ZrCl4 (space group P2/c) by PBE+D3(BJ) (remark: without LO-TO splitting) -> maximum zone-center phonon frequency (no LO-TO splitting) 396 cm^-1
InAlO3 (space group I4/mcm) by MACE-MPA-0 (machine-learned potential) (remark: without LO-TO splitting) -> maximum zone-center phonon frequency (no LO-TO splitting) 818 cm^-1
LiCrRu2 (space group Fm-3m), -1% equibiaxial strain in (001) by PET-MAD-S 1.6 (machine-learned potential) (remark: without LO-TO splitting) -> maximum zone-center phonon frequency (no LO-TO splitting) 515 cm^-1
TlAlPAs (space group R3m) by PBEsol+D3 (remark: without LO-TO splitting) -> maximum zone-center phonon frequency (no LO-TO splitting) 423 cm^-1
TaSiC2 (space group P-4m2) by PET-OMat-S (machine-learned potential) (remark: without LO-TO splitting) -> maximum zone-center phonon frequency (no LO-TO splitting) 712 cm^-1
LiGaO2 (space group P41212), on the lattice of LiAlO2 by PBEsol (remark: without LO-TO splitting) -> maximum zone-center phonon frequency (no LO-TO splitting) 753 cm^-1
Ga2TeSe (space group P-3m1), uniaxially strained by -1.2% along [0001] by MACE-MPA-0+D3(BJ) (machine-learned potential) (remark: without LO-TO splitting) -> maximum zone-center phonon frequency (no LO-TO splitting) 273 cm^-1
K5Cl3Br2 (space group R-3m) by PET-OMAD-S (machine-learned potential) (remark: without LO-TO splitting) -> maximum zone-center phonon frequency (no LO-TO splitting) 184 cm^-1
InGaPAs (space group P3m1), under 4 GPa by optB88-vdW (remark: without LO-TO splitting) -> maximum zone-center phonon frequency (no LO-TO splitting) 331 cm^-1
Li2TaNbO6 (space group R-3) by PBEsol (remark: without LO-TO splitting) -> maximum zone-center phonon frequency (no LO-TO splitting) 888 cm^-1
γ-TiAl (space group P4/mmm) by PET-OMAD-S (machine-learned potential) (remark: without LO-TO splitting) -> maximum zone-center phonon frequency (no LO-TO splitting) 304 cm^-1
Au3Ga (space group Pm-3m) by PET-OMat-S (machine-learned potential) (remark: without LO-TO splitting) -> maximum zone-center phonon frequency (no LO-TO splitting) 122 cm^-1
chalcopyrite CuAlSe2 (space group I-42d) by PBEsol (remark: without LO-TO splitting) -> maximum zone-center phonon frequency (no LO-TO splitting) 360 cm^-1
HfSSe, sheet, -0.8% uniaxial strain along a shortest lattice vector by SevenNet-0 (machine-learned potential) (remark: without LO-TO splitting) -> maximum zone-center phonon frequency (no LO-TO splitting) 300 cm^-1
Ge3Si (space group R-3m), +1.5% (0001) biaxial strain, out-of-plane dimension fixed by PBE (remark: without LO-TO splitting) -> maximum zone-center phonon frequency (no LO-TO splitting) 442 cm^-1
Bi2Te3 (space group R-3m), +1.6% (0001) biaxial strain, out-of-plane dimension fixed by GFN1-xTB (tight binding) (remark: without LO-TO splitting) -> maximum zone-center phonon frequency (no LO-TO splitting) 170 cm^-1; vs experiment: unstrained Bi2Te3 (R-3m): highest zone-centre phonon 134 cm⁻¹ (single crystal, 298 K, A1g Raman mode, bulk, Raman spectroscopy)